{"compound": "a free-standing (111) film of 4 cation layers cut from cubic P-43m HfO2", "system": "bare, held to its symmetry", "method": "r2SCAN+rVV10", "remark": "not checked against measurements; keeps its phase only while its symmetry is held", "mean nearest-neighbor cation–anion distance in cation layer 1 from the face with higher E_vac [Å]": 2.168, "mean nearest-neighbor cation–anion distance in cation layer 2 from the face with higher E_vac [Å]": 2.163, "mean nearest-neighbor cation–anion distance in cation layer 3 from the face with higher E_vac [Å]": 2.164, "mean nearest-neighbor cation–anion distance in cation layer 4 from the face with higher E_vac [Å]": 2.170}